Simulation summary

N_O near the interface of the SiO2-capped polar faces of Al0.25Ga0.75N, 1.2 Å into the amorphous SiO2 from interface 2, the N face, (000-1), of Al0.25Ga0.75N against SiO2, at a site bonded to 2 Si; r²SCAN (remark: one site in one model; a metastable level in HSE06; includes a wider rearrangement of the stack; not converged with the cell's size; the same calculation in HSE06 missed its lab check); thermodynamic charge transition level ε(+1/0) referenced to the Al0.25Ga0.75N valence band maximum: 2.05 eV